{"formula": "Y,Sc-codoped polar orthorhombic (Pca2_1) ZrO2 with Y on 3.12% and Sc on 3.12% of the cation sites and compensating vacancies on 1.56% of the O sites", "case": "stress-free, one quasi-random Zr30YScO63 cell", "xc": "HSE06 hybrid DFT", "remark": "not checked against measurements", "unit-cell parameter a [Å]": 5.268, "b [Å]": 5.067, "c lattice parameter [Å]": 5.103}
{"formula": "wurtzite aluminium nitride", "case": "O_N-O_N, charge -2", "xc": "r2SCAN meta-GGA", "remark": "such values missed their lab check", "N 1s XPS binding energy shift from the pristine host (initial-state approximation, one atom 2.7 Å away from the defect center) [eV]": -1.70, "N 1s XPS binding energy shift from the pristine host (initial-state approximation, one atom 2.9 Å away from the defect center) [eV]": -1.17, "N 1s binding energy shift from the defect-free crystal in the initial-state approximation, for one atom 3.3 Å from the defect centre (lower value of 2 site types at this distance) [eV]": -0.88, "N 1s BE shift vs. defect-free bulk in the initial-state approximation (single atom 3.3 Å from the defect centre, higher-valued of 2 environments at this distance) [eV]": -0.76, "N 1s XPS binding energy shift from the pristine host (initial-state approximation, one atom 3.8 Å away from the defect center) [eV]": -0.99, "N 1s XPS binding energy shift from the pristine host (initial-state approximation, one atom 4.1 Å away from the defect center) [eV]": -0.78}